DFT results

Pd3Ag (Pm-3m) was studied in DFT-r2SCAN, where its nearest neighbours (Pd–Ag) equals 2.80 Å and its nearest neighbours (Pd–Pd) equals 2.80 Å.
Within r2SCAN+rVV10, SnK2As2 (No. 72) is found to have a nearest neighbours (Sn–As) of 2.63 Å and a nearest neighbours (K–As) of 3.34 Å.
Within r2SCAN+rVV10, TaCl2F2 (No. 71) is found to have a nearest neighbours (Ta–F) of 1.88 Å and a nearest neighbours (Ta–Cl) of 2.41 Å.
Within r2SCAN+rVV10, C9H13NO6S (P21) is found to have a nearest neighbours (H–O) of 0.97 Å, a nearest neighbours (H–N) of 1.03 Å, a nearest neighbours (C–H) of 1.08 Å, a nearest neighbours (C–O) of 1.22 Å, a nearest neighbours (C–C) of 1.39 Å and a nearest neighbours (O–S) of 1.45 Å.
Ti2CrNa2Te6 (No. 2) was studied in r2SCAN+rVV10, where its nearest neighbours (Cr–Te) equals 2.75 Å, its nearest neighbours (Ti–Te) equals 2.76 Å and its nearest neighbours (Na–Te) equals 3.14 Å.
Within DFT-r2SCAN, Pd2Fe (No. 139) is found to have a nearest neighbours (Fe–Pd) of 2.59 Å.
InLaBa (No. 129) was studied in DFT-r2SCAN, where its nearest neighbours (La–In) equals 3.37 Å and its nearest neighbours (Ba–In) equals 3.71 Å.
OsRb3Cs2O6 (No. 12) was studied in DFT-r2SCAN, where its nearest neighbours (Os–O) equals 1.90 Å, its nearest neighbours (Rb–O) equals 2.70 Å and its nearest neighbours (Cs–O) equals 2.94 Å.
SnTlHF6 (No. 1) was studied in DFT-r2SCAN, where its nearest neighbours (H–F) equals 1.04 Å, its nearest neighbours (Sn–F) equals 1.94 Å and its nearest neighbours (Tl–F) equals 2.70 Å.
Ru19Nd5P12 (No. 189) was studied in DFT-r2SCAN, where its nearest neighbours (Ru–P) equals 2.25 Å, its nearest neighbours (Nd–P) equals 3.00 Å and its nearest neighbours (Nd–Ru) equals 3.06 Å.
Na3In3HfS8 (R-3m) was studied in DFT-r2SCAN, where its nearest neighbours (Hf–S) equals 2.57 Å, its nearest neighbours (In–S) equals 2.61 Å and its nearest neighbours (Na–S) equals 2.87 Å.
Within DFT-r2SCAN, RuRhSe4 (No. 14) is found to have a nearest neighbours (Ru–Se) of 2.47 Å and a nearest neighbours (Rh–Se) of 2.51 Å.